Computed values

Formula & Symmetry & Theory & Calculated bandgap energy [eV] \\
\hline
NaK2BN2 & C2/m, monoclinic & HSE06 hybrid DFT & 2.77 \\
Na2SO3 & P-3 & r2SCAN meta-GGA & 5.40 \\